compound & case & theory & remark & mean anion displacement relative to the cations [Å] & effective anion charge averaged over the switching path [e] \\
\hline
wurtzite-type AlN with indium on 25% of the cation sites, filling adjoining basal planes sequentially & unstressed, Al36In12N48 simulation cell, collective (uniform) polarization switching through a layered hexagonal intermediate structure & r²SCAN+rVV10 & - & 1.316 & -2.92 \\
wurtzite GaN with Ca on 16.7% of the cation sites and Ge on 16.7% of the cation sites & stress-free, one quasi-random Ga32Ca8Ge8N48 cell, uniform polarization reversal through the layered hexagonal structure & r²SCAN+rVV10 & - & 1.269 & -3.00 \\
Y-doped polar orthorhombic Hf0.5Zr0.5O2 (Pca2₁) with Y on 6.25% of cation sites and charge-compensating vacancies on 1.56% of O sites & ε = +1% (biaxial), (001) film, Hf15Zr15Y2O63 SQS supercell, uniform P reversal, spacer and polar layers trading places & r²SCAN+rVV10 & - & 0.512 & -1.92 \\
wurtzite GaN doped with Hf (6.25% of cation sites), charge-compensated by cation vacancies (2.08% of cation sites) & 0 GPa, one Ga44Hf3N48 quasirandom supercell, spatially uniform +P to −P switching through P6_3/mmc & r²SCAN+rVV10 & - & 1.243 & -2.97 \\
La/Ta co-substituted Pca2₁ HfO2 (La on 12.5% of cation sites, Ta on 12.5% of cation sites) & mechanically free, single SQS configuration Hf24La4Ta4O64, uniform polarization flip, spacer layers turn polar and polar layers turn into spacers & r²SCAN+rVV10 & the polar phase is strongly distorted & 0.452 & -1.95 \\
wurtzite-structure AlN containing 8.33 at.% calcium and 8.33 at.% hafnium relative to total cations & 0 GPa, one Al40Ca4Hf4N48 quasirandom supercell, spatially uniform +P to −P switching through P6_3/mmc & r²SCAN+rVV10 & - & 1.140 & -3.00 \\
polar orthorhombic (Pca21) HfO2 with Sr on 3.12% of the cation sites and compensating vacancies on 1.56% of the O sites & stress-free, one quasi-random Hf31SrO63 cell, uniform polarization reversal with the polar and spacer layers swapping roles & r²SCAN+rVV10 & - & 0.540 & -1.95 \\
polar Pca2₁ phase of HfO2 with 12.5 cat.% Ti & cell relaxed to zero stress, single Hf28Ti4O64 SQS, all units switched together through Pbcm, oxygen penetrating the cation planes & r²SCAN+rVV10 & - & 0.693 & -2.04 \\